Computed values

r²SCAN+rVV10 predicts that the band of the O-H stretch of OH bonded to Si (2 modes per cell) at the reacting site after the step O-Hf(C5H5)2Cl* + H2O → O-Hf(C5H5)2(OH)* + HCl (earlier: HfCp2Cl2 binds at O-H and loses Cl as HCl) on hydroxylated α-cristobalite SiO₂(101) (single silanols, 4.9 OH/nm²) (1.6 nm² cell) (remark: the product may have lower forms) has an average length of the stretching bonds of 0.962 Å and a k∥ (Cartesian, interatomic, along the bond) of 49.7 eV/Å².